When TiNiSi2 in P4/mmm (-1% biaxial strain in the (001) plane) is calculated with LDA (VWN), the mean density of states in a window of roughly ±0.2 eV centred on EF is 0.486 states/eV per atom and the mean Fermi velocity ⟨vF⟩ is 4.224 10⁵ m/s.
When rhombohedral Ga2SbBi in #160 is calculated with DFT (PBEsol) (remark: without LO-TO splitting), the ω_max(Γ) is 205 cm^-1.